Computed values

Task: estimate the DFT (r2SCAN) result for tetragonal Ta4AlGe (P4/mcc).
Answer: reflectance at a wavelength of 450 nm 51 %, reflectance at a wavelength of 550 nm 53 %, reflectance at a wavelength of 633 nm 52 % and reflectance at a wavelength of 650 nm 52 %

Task: estimate the DFT (r2SCAN) result for TaNbPd4 (Pmmm).
Answer: reflectance at a wavelength of 450 nm 51 %, reflectance at a wavelength of 550 nm 51 %, reflectance at a wavelength of 633 nm 54 % and reflectance at a wavelength of 650 nm 55 %

Q: What does DFT (r2SCAN) give for orthorhombic Zr2Cu3Ga4 (Cmce)?
A: The reflectance at a wavelength of 450 nm is 46 %, the reflectance at a wavelength of 550 nm is 49 %, the reflectance at a wavelength of 633 nm is 55 % and the reflectance at a wavelength of 650 nm is 55 %.

Q: What does DFT (r2SCAN) give for tetragonal HfCuIn2 (P4/mmm)?
A: The reflectance at a wavelength of 450 nm is 53 %, the reflectance at a wavelength of 550 nm is 54 %, the reflectance at a wavelength of 633 nm is 52 % and the reflectance at a wavelength of 650 nm is 51 %.

Q: What does DFT (r2SCAN) give for rhombohedral La3Ni7Pd2 (R-3m)?
A: The reflectance at a wavelength of 450 nm is 54 %, the reflectance at a wavelength of 550 nm is 58 %, the reflectance at a wavelength of 633 nm is 56 % and the reflectance at a wavelength of 650 nm is 56 %.

Task: estimate the DFT (r2SCAN) result for rhombohedral Sc4Ru2PtIn (R-3m).
Answer: reflectance at a wavelength of 450 nm 40 %, reflectance at a wavelength of 550 nm 43 %, reflectance at a wavelength of 633 nm 45 % and reflectance at a wavelength of 650 nm 47 %

Task: estimate the DFT (r2SCAN) result for cubic YPdAgIn (F-43m).
Answer: reflectance at a wavelength of 450 nm 27 %, reflectance at a wavelength of 550 nm 56 %, reflectance at a wavelength of 633 nm 66 % and reflectance at a wavelength of 650 nm 68 %

Task: estimate the DFT (r2SCAN) result for Ti2SnC MAX phase (P63/mmc).
Answer: reflectance at a wavelength of 450 nm 48 %, reflectance at a wavelength of 550 nm 48 %, reflectance at a wavelength of 633 nm 46 % and reflectance at a wavelength of 650 nm 47 %

Task: estimate the DFT (r2SCAN) result for orthorhombic Ca3Ag2Au (Cmmm).
Answer: reflectance at a wavelength of 450 nm 51 %, reflectance at a wavelength of 550 nm 59 %, reflectance at a wavelength of 633 nm 60 % and reflectance at a wavelength of 650 nm 61 %

Task: estimate the DFT (r2SCAN) result for TlNi2Se2 (I4/mmm).
Answer: reflectance at a wavelength of 450 nm 35 %, reflectance at a wavelength of 550 nm 37 %, reflectance at a wavelength of 633 nm 31 % and reflectance at a wavelength of 650 nm 32 %

Q: What does DFT (r2SCAN) give for hexagonal NbRhZn (P63/mmc)?
A: The reflectance at a wavelength of 450 nm is 60 %, the reflectance at a wavelength of 550 nm is 63 %, the reflectance at a wavelength of 633 nm is 59 % and the reflectance at a wavelength of 650 nm is 58 %.

Task: estimate the DFT (r2SCAN) result for trigonal Ba3Ca2Mg2Au4 (P-3m1).
Answer: reflectance at a wavelength of 450 nm 71 %, reflectance at a wavelength of 550 nm 70 %, reflectance at a wavelength of 633 nm 72 % and reflectance at a wavelength of 650 nm 71 %